Calculated properties

vacant oxygen site near the boundary between the HfO₂ overlayer and gallium-terminated GaAs(001), 3.5 Å into the amorphous HfO2 from interface 2, the lower cation-terminated (001) face of GaAs against HfO2, at a site bonded to 2 Hf | HSE06 (remark: one site in one model; one charge is only metastable; this method missed its lab check; includes rebonding) | Franck–Condon (vertical) charge transition level, 0 → +1, above the GaAs valence band edge: 0.77 eV | E(q = +1, geometry of q = 0) − E(q = +1, relaxed geometry): 1.25 eV | configuration-coordinate difference ΔQ between the +1 and 0 charge states: 7.2 amu^½ Å